Calculated properties

Formula & Space group & Theory & Result \\
\hline
triclinic rhenium tetrachloride & P$\bar{1}$ & r2SCAN+rVV10 & density 4.26 g/cc; formation energy with respect to competing phases 18 meV per atom; cohesive energy E$_{c}$ 3.53 eV atom⁻¹ \\
Fr3NiCl5 & Cmcm & r2SCAN+U & density 4.64 g/cc; formation energy with respect to competing phases 24 meV per atom \\
filled skutterudite NdOs$_{4}$Sb$_{12}$ & - & DFT (r2SCAN) & density 9.58 g/cc; formation energy with respect to competing phases -4 meV per atom; total density of states (TDOS) at E$_{F}$ 0.59 per eV per atom \\
monoclinic Cs$_{3}$Cr$_{2}$H$_{3}$F$_{6}$ & Cm & r2SCAN+rVV10 & density 4.14 g/cc; formation energy with respect to competing phases 53 meV per atom; cohesive energy E$_{c}$ 3.80 eV atom⁻¹ \\